Computed values

## gas-phase reaction Ti(nBu)(NMe2)3 → TiH(NMe2)3 + C4H8, C4H8: 1-butene
transition-state theory on PBE0-D3(BJ)//ωB97M-V results
remark: not checked against measurements
log10 of the high-pressure-limit unimolecular rate constant k∞ in s⁻¹ at 200 °C: -4.7
log10 of the high-pressure-limit unimolecular rate constant k∞ in s⁻¹ at 300 °C: -1.7
log10 of the high-pressure-limit unimolecular rate constant k∞ in s⁻¹ at 400 °C: 0.5

## gas-phase reaction ZnCl(OMe) → ZnHCl + HCHO
transition-state theory on ωB97M(2)//PBE0-D3(BJ) results
remark: not checked against measurements
log10 of the high-pressure-limit unimolecular rate constant k∞ in s⁻¹ at 200 °C: -5.0
log10 of the high-pressure-limit unimolecular rate constant k∞ in s⁻¹ at 300 °C: -1.8
log10 of the high-pressure-limit unimolecular rate constant k∞ in s⁻¹ at 400 °C: 0.5

## gas-phase reaction PH2(hmds) → PH + SiMe3(NHSiMe3), hmds: bis(trimethylsilyl)amido
transition-state theory on ωB97M-V//PBE0-D3(BJ) results
remark: not checked against measurements; the products need a change of spin
log10 of the high-pressure-limit unimolecular rate constant k∞ in s⁻¹ at 200 °C: -12.0
log10 of the high-pressure-limit unimolecular rate constant k∞ in s⁻¹ at 300 °C: -7.5
log10 of the high-pressure-limit unimolecular rate constant k∞ in s⁻¹ at 400 °C: -4.4

## gas-phase reaction Zr(MeCp)(OtBu)3 → Zr(MeCp)(OH)(OtBu)2 + Me2C=CH2
transition-state theory on ωB97M-V//PBE0-D3(BJ) results
remark: not checked against measurements
log10 of the high-pressure-limit unimolecular rate constant k∞ in s⁻¹ at 200 °C: -14.7
log10 of the high-pressure-limit unimolecular rate constant k∞ in s⁻¹ at 300 °C: -9.8
log10 of the high-pressure-limit unimolecular rate constant k∞ in s⁻¹ at 400 °C: -6.4

## gas-phase reaction Sr(OtBu)2 → Sr(OH)(OtBu) + Me2C=CH2
transition-state theory on ωB97M-V//PBE0-D3(BJ) results
remark: not checked against measurements
log10 of the high-pressure-limit unimolecular rate constant k∞ in s⁻¹ at 200 °C: -15.3
log10 of the high-pressure-limit unimolecular rate constant k∞ in s⁻¹ at 300 °C: -10.3
log10 of the high-pressure-limit unimolecular rate constant k∞ in s⁻¹ at 400 °C: -6.8

## gas-phase reaction SiF3(OiPr) → SiHF3 + Me2CO
transition-state theory on CCSD(T)//PBE0-D3(BJ) results
remark: not checked against measurements
log10 of the high-pressure-limit unimolecular rate constant k∞ in s⁻¹ at 200 °C: -20.6
log10 of the high-pressure-limit unimolecular rate constant k∞ in s⁻¹ at 300 °C: -14.7
log10 of the high-pressure-limit unimolecular rate constant k∞ in s⁻¹ at 400 °C: -10.6

## the gas-phase reaction Ti(OMe)4 → TiH(OMe)3 + HCHO
transition-state theory on PBE0-D3(BJ) results
remark: not checked against measurements; the saddle lies below the separated products
log10 of the high-pressure-limit unimolecular rate constant k∞ in s⁻¹ at 200 °C: -13.0
log10 of the high-pressure-limit unimolecular rate constant k∞ in s⁻¹ at 300 °C: -8.3
log10 of the high-pressure-limit unimolecular rate constant k∞ in s⁻¹ at 400 °C: -5.0

## the gas-phase reaction Ge(NEt2)4 → GeH(NEt2)3 + EtN=CHMe
transition-state theory on r2SCAN-D4//PBE0-D3(BJ) results
remark: not checked against measurements
log10 of the high-pressure-limit unimolecular rate constant k∞ in s⁻¹ at 200 °C: -16.5
log10 of the high-pressure-limit unimolecular rate constant k∞ in s⁻¹ at 300 °C: -11.3
log10 of the high-pressure-limit unimolecular rate constant k∞ in s⁻¹ at 400 °C: -7.6

## gas-phase reaction AsH2(iBu) → AsH3 + Me2C=CH2
transition-state theory on CCSD(T)//PBE0-D3(BJ) results
remark: not checked against measurements
log10 of the high-pressure-limit unimolecular rate constant k∞ in s⁻¹ at 200 °C: -14.9
log10 of the high-pressure-limit unimolecular rate constant k∞ in s⁻¹ at 300 °C: -9.9
log10 of the high-pressure-limit unimolecular rate constant k∞ in s⁻¹ at 400 °C: -6.4

## the gas-phase reaction AlH2(OMe) → AlH3 + HCHO
transition-state theory on CCSD(T)//PBE0-D3(BJ) results
remark: not checked against measurements; the saddle lies below the separated products
log10 of the high-pressure-limit unimolecular rate constant k∞ in s⁻¹ at 200 °C: -7.7
log10 of the high-pressure-limit unimolecular rate constant k∞ in s⁻¹ at 300 °C: -4.0
log10 of the high-pressure-limit unimolecular rate constant k∞ in s⁻¹ at 400 °C: -1.4

## gas-phase reaction Be(NEt2)2 → BeH(NEt2) + EtN=CHMe
transition-state theory on ωB97M(2)//PBE0-D3(BJ) results
remark: not checked against measurements; the saddle lies below the separated products
log10 of the high-pressure-limit unimolecular rate constant k∞ in s⁻¹ at 200 °C: -5.4
log10 of the high-pressure-limit unimolecular rate constant k∞ in s⁻¹ at 300 °C: -2.2
log10 of the high-pressure-limit unimolecular rate constant k∞ in s⁻¹ at 400 °C: 0.1

## gas-phase reaction WO2(OiPr)2 → WO2H(OiPr) + Me2CO
transition-state theory on r2SCAN-D4//PBE0-D3(BJ) results
remark: not checked against measurements; the saddle lies below the separated products
log10 of the high-pressure-limit unimolecular rate constant k∞ in s⁻¹ at 200 °C: -6.2
log10 of the high-pressure-limit unimolecular rate constant k∞ in s⁻¹ at 300 °C: -2.7
log10 of the high-pressure-limit unimolecular rate constant k∞ in s⁻¹ at 400 °C: -0.3

## gas-phase reaction Hf(OMe)3(OiPr) → Hf(OH)(OMe)3 + propene
transition-state theory on PBE0-D3(BJ) results
remark: not checked against measurements
log10 of the high-pressure-limit unimolecular rate constant k∞ in s⁻¹ at 200 °C: -15.6
log10 of the high-pressure-limit unimolecular rate constant k∞ in s⁻¹ at 300 °C: -10.5
log10 of the high-pressure-limit unimolecular rate constant k∞ in s⁻¹ at 400 °C: -6.8

## gas-phase reaction Pb(OiPr)4 → PbH(OiPr)3 + Me2CO
transition-state theory on PBE0-D3(BJ) results
remark: not checked against measurements
log10 of the high-pressure-limit unimolecular rate constant k∞ in s⁻¹ at 200 °C: -4.5
log10 of the high-pressure-limit unimolecular rate constant k∞ in s⁻¹ at 300 °C: -1.2
log10 of the high-pressure-limit unimolecular rate constant k∞ in s⁻¹ at 400 °C: 1.2

## gas-phase reaction Si(NMe2)3(OiPr) → SiH(NMe2)3 + Me2CO
transition-state theory on ωB97M-V//PBE0-D3(BJ) results
remark: not checked against measurements
log10 of the high-pressure-limit unimolecular rate constant k∞ in s⁻¹ at 200 °C: -19.2
log10 of the high-pressure-limit unimolecular rate constant k∞ in s⁻¹ at 300 °C: -13.5
log10 of the high-pressure-limit unimolecular rate constant k∞ in s⁻¹ at 400 °C: -9.5

## gas-phase reaction HfCl3(NiPr2) → HfCl3(NHiPr) + propene
transition-state theory on CCSD(T)//PBE0-D3(BJ) results
remark: not checked against measurements
log10 of the high-pressure-limit unimolecular rate constant k∞ in s⁻¹ at 200 °C: -17.4
log10 of the high-pressure-limit unimolecular rate constant k∞ in s⁻¹ at 300 °C: -11.9
log10 of the high-pressure-limit unimolecular rate constant k∞ in s⁻¹ at 400 °C: -8.0

## gas-phase reaction BiH2(vinyl) → BiH + C2H4
transition-state theory on ωB97M-V//PBE0-D3(BJ) results
remark: not checked against measurements; the products need a change of spin
log10 of the high-pressure-limit unimolecular rate constant k∞ in s⁻¹ at 200 °C: -0.8
log10 of the high-pressure-limit unimolecular rate constant k∞ in s⁻¹ at 300 °C: 1.7
log10 of the high-pressure-limit unimolecular rate constant k∞ in s⁻¹ at 400 °C: 3.4

## gas-phase reaction GaMe2(iPr) → GaHMe2 + propene
transition-state theory on ωB97M-V//PBE0-D3(BJ) results
remark: not checked against measurements
log10 of the high-pressure-limit unimolecular rate constant k∞ in s⁻¹ at 200 °C: -4.3
log10 of the high-pressure-limit unimolecular rate constant k∞ in s⁻¹ at 300 °C: -1.3
log10 of the high-pressure-limit unimolecular rate constant k∞ in s⁻¹ at 400 °C: 0.8

## the gas-phase reaction IrHCl2 → IrCl + HCl
transition-state theory on CCSD(T)//PBE0-D3(BJ) results
remark: not checked against measurements; the saddle lies below the separated products; spin-orbit coupling is treated only roughly; the program warned about an electronic state
log10 of the high-pressure-limit unimolecular rate constant k∞ in s⁻¹ at 200 °C: -6.8
log10 of the high-pressure-limit unimolecular rate constant k∞ in s⁻¹ at 300 °C: -2.8
log10 of the high-pressure-limit unimolecular rate constant k∞ in s⁻¹ at 400 °C: 0.0

## gas-phase reaction SeH(OMe) → SeH2 + HCHO
transition-state theory on ωB97M-V results
remark: not checked against measurements
log10 of the high-pressure-limit unimolecular rate constant k∞ in s⁻¹ at 200 °C: -17.3
log10 of the high-pressure-limit unimolecular rate constant k∞ in s⁻¹ at 300 °C: -12.1
log10 of the high-pressure-limit unimolecular rate constant k∞ in s⁻¹ at 400 °C: -8.4

## gas-phase reaction V(NHMe)4 → VH(NHMe)3 + HN=CH2
transition-state theory on PBE0-D3(BJ) results
remark: not checked against measurements; the saddle lies below the separated products
log10 of the high-pressure-limit unimolecular rate constant k∞ in s⁻¹ at 200 °C: -8.8
log10 of the high-pressure-limit unimolecular rate constant k∞ in s⁻¹ at 300 °C: -4.9
log10 of the high-pressure-limit unimolecular rate constant k∞ in s⁻¹ at 400 °C: -2.2

## gas-phase reaction SbH2(OMe) → SbH3 + HCHO
transition-state theory on r2SCAN-D4//PBE0-D3(BJ) results
remark: not checked against measurements
log10 of the high-pressure-limit unimolecular rate constant k∞ in s⁻¹ at 200 °C: -12.1
log10 of the high-pressure-limit unimolecular rate constant k∞ in s⁻¹ at 300 °C: -7.7
log10 of the high-pressure-limit unimolecular rate constant k∞ in s⁻¹ at 400 °C: -4.5

## gas-phase reaction SiH3(CF3) → SiH2 + CHF3
transition-state theory on CCSD(T)//PBE0-D3(BJ) results
remark: not checked against measurements
log10 of the high-pressure-limit unimolecular rate constant k∞ in s⁻¹ at 200 °C: -19.9
log10 of the high-pressure-limit unimolecular rate constant k∞ in s⁻¹ at 300 °C: -14.0
log10 of the high-pressure-limit unimolecular rate constant k∞ in s⁻¹ at 400 °C: -9.9

## gas-phase reaction BH2(tBu) → BH3 + Me2C=CH2
transition-state theory on ωB97M(2)//PBE0-D3(BJ) results
remark: not checked against measurements; the saddle lies below the separated products
log10 of the high-pressure-limit unimolecular rate constant k∞ in s⁻¹ at 200 °C: 3.8
log10 of the high-pressure-limit unimolecular rate constant k∞ in s⁻¹ at 300 °C: 5.3
log10 of the high-pressure-limit unimolecular rate constant k∞ in s⁻¹ at 400 °C: 6.4

## gas-phase reaction Pb(NEt2)2 → PbH(NEt2) + EtN=CHMe
transition-state theory on r2SCAN-D4//PBE0-D3(BJ) results
remark: not checked against measurements
log10 of the high-pressure-limit unimolecular rate constant k∞ in s⁻¹ at 200 °C: 1.8
log10 of the high-pressure-limit unimolecular rate constant k∞ in s⁻¹ at 300 °C: 3.9
log10 of the high-pressure-limit unimolecular rate constant k∞ in s⁻¹ at 400 °C: 5.3

## gas-phase reaction BCl2(NHiPr) → BCl2(NH2) + propene
transition-state theory on ωB97M-V//PBE0-D3(BJ) results
remark: not checked against measurements
log10 of the high-pressure-limit unimolecular rate constant k∞ in s⁻¹ at 200 °C: -22.0
log10 of the high-pressure-limit unimolecular rate constant k∞ in s⁻¹ at 300 °C: -15.7
log10 of the high-pressure-limit unimolecular rate constant k∞ in s⁻¹ at 400 °C: -11.3

## gas-phase reaction Zn(OEt)2 → Zn(OH)(OEt) + C2H4
transition-state theory on ωB97M(2)//PBE0-D3(BJ) results
remark: not checked against measurements
log10 of the high-pressure-limit unimolecular rate constant k∞ in s⁻¹ at 200 °C: -14.2
log10 of the high-pressure-limit unimolecular rate constant k∞ in s⁻¹ at 300 °C: -9.3
log10 of the high-pressure-limit unimolecular rate constant k∞ in s⁻¹ at 400 °C: -5.8

## the gas-phase reaction SbH2(OEt) → SbH3 + MeCHO
transition-state theory on ωB97M-V//PBE0-D3(BJ) results
remark: not checked against measurements
log10 of the high-pressure-limit unimolecular rate constant k∞ in s⁻¹ at 200 °C: -11.9
log10 of the high-pressure-limit unimolecular rate constant k∞ in s⁻¹ at 300 °C: -7.4
log10 of the high-pressure-limit unimolecular rate constant k∞ in s⁻¹ at 400 °C: -4.3

## gas-phase reaction InH2(NMe2) → InH3 + MeN=CH2
transition-state theory on r2SCAN-D4//PBE0-D3(BJ) results
remark: not checked against measurements
log10 of the high-pressure-limit unimolecular rate constant k∞ in s⁻¹ at 200 °C: -1.0
log10 of the high-pressure-limit unimolecular rate constant k∞ in s⁻¹ at 300 °C: 1.5
log10 of the high-pressure-limit unimolecular rate constant k∞ in s⁻¹ at 400 °C: 3.3

## the gas-phase reaction SiH3(NHEt) → SiH4 + HN=CHMe
transition-state theory on CCSD(T)//PBE0-D3(BJ) results
remark: not checked against measurements
log10 of the high-pressure-limit unimolecular rate constant k∞ in s⁻¹ at 200 °C: -23.1
log10 of the high-pressure-limit unimolecular rate constant k∞ in s⁻¹ at 300 °C: -16.8
log10 of the high-pressure-limit unimolecular rate constant k∞ in s⁻¹ at 400 °C: -12.4

## gas-phase reaction ZnMe(OtBu) → ZnMe(OH) + Me2C=CH2
transition-state theory on ωB97M-V//PBE0-D3(BJ) results
remark: not checked against measurements
log10 of the high-pressure-limit unimolecular rate constant k∞ in s⁻¹ at 200 °C: -14.4
log10 of the high-pressure-limit unimolecular rate constant k∞ in s⁻¹ at 300 °C: -9.5
log10 of the high-pressure-limit unimolecular rate constant k∞ in s⁻¹ at 400 °C: -6.0

## gas-phase reaction SiH2(NHtBu)2 → SiH(NHtBu) + tBuNH2
transition-state theory on ωB97M(2)//PBE0-D3(BJ) results
remark: not checked against measurements
log10 of the high-pressure-limit unimolecular rate constant k∞ in s⁻¹ at 200 °C: -19.3
log10 of the high-pressure-limit unimolecular rate constant k∞ in s⁻¹ at 300 °C: -13.6
log10 of the high-pressure-limit unimolecular rate constant k∞ in s⁻¹ at 400 °C: -9.6